First-principles data

Formula  Theory  Smallest cross-interface atomic separation [Å]  Interfacial dipole energy [eV]
AlB2-type YSi2(11-20) deposited on hexagonal InN(10-10)  r2SCAN+rVV10  1.76  -0.78
rhombohedral Ni3Se2(10-11) deposited on rhombohedral CuFeO2(01-12)  r2SCAN+rVV10  1.98  -0.14
tetragonal VNi3(112) deposited on xenotime TbPO4(110)  r2SCAN+rVV10  2.03  0.97
Fm-3m Cu(110) on Fd-3m Bi2Sn2O7(110)  r2SCAN+rVV10  1.97  0.28
fcc Al(100) deposited on rhombohedral KNdS2(10-14)  r2SCAN+rVV10  2.40  1.19
monoclinic BiVO4(010) deposited on SiO2(001) [P41212]  r2SCAN+rVV10  1.65  -1.57
P213 RuSi(100) on I-42d SiO2(001)  r2SCAN+rVV10  1.73  -1.65
Fm-3m TaC(100) on F-43m InSb(110)  r2SCAN+rVV10  2.66  -0.74
cubic Sc3InN(110) deposited on orthorhombic YBO3(100)  r2SCAN+rVV10  2.02  0.71
D022 NbGa3(001) deposited on rock-salt CdO(100)  r2SCAN+rVV10  1.93  0.54
tetragonal TaTe4(100) deposited on orthorhombic PtO2(100)  r2SCAN+rVV10  2.06  -1.93
hexagonal TaB2(10-12) deposited on cubic MnO(100)  r2SCAN+rVV10  2.05  0.91
trigonal Sc2C(0001) deposited on rhombohedral MgB9N(0001)  r2SCAN+rVV10  2.55  0.20
hexagonal Ti2GaC(0001) deposited on tetragonal Ga2AsP(100) [zincblende (110)]  r2SCAN+rVV10  2.41  0.30
L12 ScRh3(100) deposited on tetragonal AlInAs2(001) [zincblende (100)]  r2SCAN+rVV10  2.35  1.03
C2/m CoGe(100) on C2/m BaBiO3(111)  r2SCAN+rVV10  1.81  0.24